Simulation summary

Within PBE, MnRu (Cmmm) (remark: not the ground state) is found to have a volume of 13.5 Å³/atom.

La2SrP2Cl2 (Cc) (-0.5% biaxial strain parallel to (001)) was studied in PBE, where its volume equals 27.1 Å³/atom.